Simulation summary

## V10NiPt (space group P-1)
GGA-PBEsol results
E$_{form}$: -0.2 eV/atom

## LaO$_{2}$ (space group Immm)
GGA-PBEsol results
remark: without LO-TO splitting
highest phonon wavenumber at q = 0 (without LO–TO splitting): 885 cm^-1

## KHClI (space group Pm), under 2 GPa pressure
SCAN+rVV10 results
volume: 27 Å^3/atom

## Ba$_{2}$Zn$_{2}$SiPb (space group Amm2)
GGA-PBEsol results
DOS within ~0.4 eV of E$_{F}$: 0.426 states/eV per atom

## YAg$_{2}$In$_{4}$ (space group P4/mmm), at the lattice parameters of ScAg$_{2}$In$_{4}$
WC results
calculated energy band gap: 0.0 eV

## Bi$_{4}$S$_{3}$O$_{4}$ (space group Amm2)
DFT-LDA results
remark: doubtful
hole eff. mass (directional harmonic avg.): 0.575 m_e

## Cs$_{2}$KMoBr$_{4}$F$_{2}$ (space group I4/mmm)
r2SCAN meta-GGA results
E$_{form}$: -2.1 eV/atom

## Na2TlBiI4Br2 (space group P1)
r2SCAN meta-GGA results
remark: doubtful
electron effective mass: 0.87 m_e

## CuSbTe (space group Pnma)
GGA-PBEsol results
min. optical phonon freq. at Γ (imag. as negative): 29.53 cm^-1
average lattice thermal conductivity at 300 K: 6.919 W m⁻¹ K⁻¹
isotopically pure lattice thermal conductivity κ$_{pure}$ at 300 K, averaged over x, y and z: 7.002 W m⁻¹ K⁻¹

## Mg5SSeTe3 (space group R3m)
GW (G₀W₀@PBEsol) results
calculated minimum direct band gap: 2.808 eV

## A15 V$_{3}$Pt (space group Pm-3n), biaxial ε$_{∥}$ = +1.6%, (001) plane
MS-PBEl results
DOS within ~0.2 eV of E$_{F}$: 1.359 states/eV per atom
energy relative to the unstrained structure: 9.412 meV per atom
mean in-plane stress (negative in compression): 6.778 GPa

## SrCaGe$_{2}$ (space group Amm2)
optB88-vdW results
volume: 28 Å^3/atom

## Cu2NiPt (space group P4/mmm)
MACE-MPA-0 (machine-learned potential) results
VRH shear modulus G: 61.89 GPa
Hill-averaged Young's modulus: 165.0 GPa
elastic modulus C$_{11}$: 208.4 GPa
elastic modulus C$_{12}$: 145.3 GPa
elastic modulus C$_{13}$: 142.7 GPa
elastic modulus C$_{33}$: 203.5 GPa

## CaLaNi$_{2}$Si$_{4}$ (space group Amm2)
HSE06 hybrid DFT results
Θ$_{D}$ (elastic): 461.7 K

## SrZn2O3 (space group Immm), -3% biaxial strain in the (001) plane
GGA-PBEsol results
lattice parameter a: 3.202 Å
unit-cell edge length b: 4.128 Å
length of lattice vector c: 10.69 Å
calculated density: 6.264 g/cm3
average nearest-neighbor distance: 2.113 Å
shortest center-to-vertex distance in the Sr coordination polyhedron: 2.612 Å

## NbAuIn$_{2}$ (space group P4/mmm)
r²SCAN+SOC results
E$_{form}$: -0.1 eV/atom

## MgBePb$_{2}$As$_{4}$ (space group I-4)
r2SCAN meta-GGA results
VRH shear modulus G: 27.21 GPa
Hill-averaged Young's modulus: 69.81 GPa
elastic modulus C$_{11}$: 74.51 GPa
elastic modulus C$_{12}$: 42.59 GPa
elastic modulus C$_{13}$: 40.93 GPa
elastic modulus C$_{33}$: 84.09 GPa

## Ba$_{2}$Zn$_{2}$SiGe (space group P-6m2)
HSE06 hybrid DFT results
elastic modulus C$_{33}$: 70.66 GPa
elastic modulus C$_{44}$: 31.40 GPa
isotropic Poisson ratio (VRH): 0.199
longitudinal wave velocity of the polycrystalline aggregate: 4.211 km/s
polycrystalline shear wave velocity: 2.583 km/s
Θ$_{D}$ (elastic): 281.0 K

## SbS (space group P-3m1), shear strain of +0.75% between the [11-20] and [0001] directions
r²SCAN+D3(BJ) results
remark: without LO-TO splitting
highest phonon wavenumber at q = 0 (without LO–TO splitting): 279 cm^-1

## LiMoOsAl (space group F-43m)
HSE06 hybrid DFT results
calculated energy band gap: 0.0 eV

## zinc-blende BeS (space group F-43m), +2% axial strain in the [110] direction
r2SCAN meta-GGA results
volume: 15 Å^3/atom

## SrCu$_{2}$Si (space group P6$_{3}$/mmc)
r2SCAN meta-GGA results
calculated density: 5.161 g/cm3
average nearest-neighbor distance: 2.566 Å
lattice parameter a: 4.128 Å
length of lattice vector c: 10.59 Å
average distance from the Sr site to its 14 nearest neighbors: 3.369 Å

## VFeF6 (space group R-3), +1% biaxial strain in the (0001) plane
optB88-vdW results
calculated energy band gap: 0.0 eV

## Ga$_{4}$AlBN$_{6}$ (space group R3)
r²SCAN+D4 results
volume: 10 Å^3/atom